First-principles data

Calculations on SnSiO4 in I41md with rigid-ion Morse (force field) yield an atomic volume of 10.2 Å3/atom.